GGA-PBEsol gives uranium trisilicide in Pm-3m an incompressibility of 146 GPa.

MACE-MPA-0 (machine-learned potential) gives dimanganese boride in Fddd (-1.5% biaxial strain parallel to (100)) a total energy per atom referenced to zero strain of 5.988 meV per atom and an average in-plane stress (tensile positive) of -7.444 GPa.

r²SCAN predicts that CrWPt6 in P-6m2 has an incompressibility of 268 GPa.

TASK gives magnesium metasilicate ilmenite (+3% biaxial strain in (11-20), no Poisson relaxation) a median photon energy of the optical transitions of 15.81 eV.

r²SCAN gives VCoFe6Pt2Ni6 in Cm (remark: doubtful) a cell volume per atom of 12 Å^3/atom.

HSE gives TaPb2ScO6 in P4/mmm (pressurized to 8 GPa) a computed lowest direct bandgap of 3.064 eV.

PET-MAD-S 1.6 (machine-learned potential) predicts that LiAgIn2Se4 in I-4 (+1% biaxial strain in the (100) plane) has a total energy per atom referenced to zero strain of 0.625 meV per atom and an average in-plane stress (tensile positive) of 0.373 GPa.

r²SCAN predicts that Ni7Pt3Fe2 in C2/m has an E_f of -0.2 eV/atom.